DFT (PBEsol) run on wurtzite carborundum, under biaxial strain of +1.5% in the (10-10) plane finished: theoretical lowest direct band-gap energy E_dir = 3.802 eV; vs measured: unstrained SiC (cubic, F-43m): smallest direct gap = 6.0 eV (300 K)
DFT (PBEsol) run on cubic diamond (carbon), under an applied pressure of 6 GPa finished: theoretical lowest direct band-gap energy E_dir = 5.598 eV; vs measured: C (diamond, Fd-3m) at ambient pressure: smallest direct gap = 7.3 eV
HSE06@PBE run on B3 zinc monoxide, under biaxial strain of +2.4% in the (001) plane finished: theoretical lowest direct band-gap energy E_dir = 2.336 eV; vs measured: unstrained ZnO (zinc blende, F-43m): band gap = 3.27 eV
GW (G0W0 from PBEsol) run on Li2ZrN2 (lithium zirconium nitride) (space group No. 164) finished: theoretical lowest direct band-gap energy E_dir = 3.361 eV
GW (G0W0 from PBE) run on rock-salt SrO (space group Fm-3m), at 3 GPa finished: theoretical lowest direct band-gap energy E_dir = 4.971 eV; vs measured: SrO (NaCl structure, Fm-3m) at ambient pressure: smallest direct gap = 5.79 eV (2 K, at X)
GW (G0W0 from PBEsol) run on argutite (germanium(IV) oxide), under biaxial strain of +0.5% in the (001) plane finished: theoretical lowest direct band-gap energy E_dir = 3.586 eV; vs measured: unstrained GeO2 (rutile, P42/mnm): band gap = 4.68 eV
LAK run on GaSrSiH (space group No. 156) finished: theoretical lowest direct band-gap energy E_dir = 1.694 eV
DFT (LDA) run on Mg2BaSb2 (space group No. 164) finished: theoretical lowest direct band-gap energy E_dir = 1.462 eV